{"compound": "atomic F adsorbed on bare Al(111)", "system": "coverage 0.91 per nm²", "method": "r2SCAN+rVV10", "adsorbate-induced work-function shift, Δφ [eV]": 0.39, "absolute value of the Hirshfeld magnetic moment on the adsorbate [μ_B]": 0.00}
{"compound": "cyclo[CCHCHCHCH] adsorbed on Al/Sc-terminated Al3Sc(111) precovered with 10.3 N per nm²", "system": "1.16 nm² cell", "method": "rev-vdW-DF2", "remark": "the surface itself rearranges; may include a further rebuilding of the surface", "ΔWF on adsorption [eV]": -0.11, "upper end of the adsorbate's harmonic vibrational spectrum [cm⁻¹]": 3131}
{"compound": "AlEt3 adsorbed on bare Ti(0001)", "system": "coverage 0.84 per nm², intact", "method": "r2SCAN+rVV10", "remark": "the slab's magnetism is unchecked; the slab's magnetism is probably much exaggerated; at best metastable, as a reacted form is lower in r2SCAN+rVV10", "adsorbate-induced work-function shift, Δφ [eV]": -0.29, "absolute value of the Hirshfeld magnetic moment on the adsorbate [μ_B]": 0.46}